DFT results

Q: What does DFT-r2SCAN give for B_i in L1₂-ordered AgPd3?
A: The binding energy of one added B atom is 1.57 eV, the volume that one added B atom takes up is 7.8 Å³ and the change of the cell's net moment with one B atom added is -2.61 μB.